[LAK with a full core hole on r2SCAN geometries] amorphous InGaZnO4 quenched at 3 K/ps, O atom (neighbours Ga at 1.95 Å (which has 4 O), In at 2.16 Å (5 O), In at 2.25 Å (5 O), In at 2.34 Å (6 O)), defect-free quenched configuration #7, spectral broadening 1 eV, measured ZnO peak used as the energy calibration standard (remark: not checked against measurements; a learned potential made the glass): O K-edge absorption cross section at the 1st of 2 peaks = 1.54 Mb, absolute height of the 2nd of 2 peaks in the oxygen K-edge absorption spectrum = 0.62 Mb